CO2 in Pbcn, under 4.5 GPa pressure by HSE06+D3 (remark: doubtful) -> hole effective mass mh* harmonically averaged over directions 2.216 m₀
SrNb2S6 in P-31m by BLYP -> hole effective mass mh* harmonically averaged over directions 0.718 m₀
Ca2MnS3 in P-3m1, constrained to the Ca2MgS3 lattice by HSE -> hole effective mass mh* harmonically averaged over directions 0.519 m₀, maximum local spin moment 4.524 μ_B
C10H6Te2 in P-1 by r2SCAN+D3(BJ)-ATM -> hole effective mass mh* harmonically averaged over directions 1.864 m₀
CuGaSnSe4 in I-4 by vdW-DF -> hole effective mass mh* harmonically averaged over directions 0.388 m₀
C24H20Si in P-421c, +0.5% biaxial strain in the (110) plane by rVV10 (remark: doubtful: the cell isn't fully relaxed) -> hole effective mass mh* harmonically averaged over directions 2.698 m₀, E_strained − E_unstrained 0.057 meV per atom, average of the two in-plane principal stresses (tension taken as positive) 0.051 GPa
ZnCdSn4O6 in Pm, under 2.5 GPa pressure by GGA-PBEsol (remark: doubtful: the gap is so narrow that the bands may be inverted) -> hole effective mass mh* harmonically averaged over directions 2.068 m₀
Ba2PdTe in R-3m by r²SCAN -> hole effective mass mh* harmonically averaged over directions 0.259 m₀, VRH shear modulus G 15.91 GPa, Hill Young's modulus EH 40.49 GPa, single-crystal elastic constant C11 49.03 GPa, single-crystal elastic constant C12 17.66 GPa
C2N2Se3 in Pnma, under 3 GPa pressure by LDA (remark: doubtful) -> hole effective mass mh* harmonically averaged over directions 0.811 m₀
CdMg2ZnS4 in P3m1 by AM05 -> hole effective mass mh* harmonically averaged over directions 0.550 m₀, VRH shear modulus G 19.90 GPa, Hill Young's modulus EH 53.69 GPa, single-crystal elastic constant C11 85.12 GPa, single-crystal elastic constant C12 46.77 GPa
ScSb3Se4Te2 in Cm, -3% uniaxial strain along [010], other dimensions held by mTASK -> hole effective mass mh* harmonically averaged over directions 0.485 m₀
orthorhombic CHN in Imm2 by EV93 (remark: doubtful) -> hole effective mass mh* harmonically averaged over directions 3.379 m₀
C2H6Hg in P2_1/c by AM05 (remark: doubtful) -> hole effective mass mh* harmonically averaged over directions 2.181 m₀
GaAlN2 in Cm, (100)-plane biaxial strain: +0.75% by GGA-PBEsol -> hole effective mass mh* harmonically averaged over directions 0.541 m₀, E_strained − E_unstrained 1.605 meV per atom, average of the two in-plane principal stresses (tension taken as positive) 3.210 GPa
LiYTi2O6 in R3 by r²SCAN (remark: doubtful) -> hole effective mass mh* harmonically averaged over directions 6.263 m₀
HfMo2O8 in P-3m1 by SCAN -> hole effective mass mh* harmonically averaged over directions 4.425 m₀
Mg5VO6 in C2/m by MVS (remark: doubtful) -> hole effective mass mh* harmonically averaged over directions 5.549 m₀
KBe2BO3H2 in R32, on the lattice of KBe2BO3F2 by SCAN -> hole effective mass mh* harmonically averaged over directions 2.018 m₀
C4H10N4S2 in P21/c by rVV10 -> hole effective mass mh* harmonically averaged over directions 2.134 m₀
In3Al2P3Sb2 in Imm2, +0.5% uniaxial deformation along [100] by GGA-PBEsol -> hole effective mass mh* harmonically averaged over directions 0.137 m₀, E_strained − E_unstrained 0.169 meV per atom, axial stress under uniaxial loading (tensile positive) 0.412 GPa
Pb3CdSeTe3 in Cm by GGA-PBEsol (remark: doubtful) -> hole effective mass mh* harmonically averaged over directions 0.184 m₀
C50H56F4N4S2 in P-1 by r2SCAN+D3(BJ) (remark: doubtful) -> hole effective mass mh* harmonically averaged over directions 4.022 m₀
Au2AlGaSe4 in I222 by BEEF-vdW (remark: doubtful: it relaxed to a cell whose proportions differ from the given one's by over 8%) -> hole effective mass mh* harmonically averaged over directions 0.403 m₀
Mg4Be3S6Se in R3m by r²SCAN -> hole effective mass mh* harmonically averaged over directions 0.678 m₀